Computed values

compound & symmetry & functional & result \\
\hline
Rb2NaRh3F12 & R-3m & r2SCAN meta-GGA & electron mass (in the ab plane) 3.2 m_e \\
Ti6Pb2O & P-3m1 & r2SCAN meta-GGA & resistivity times mean free path along worst axis 31.2 ×10⁻¹⁶ Ω m² \\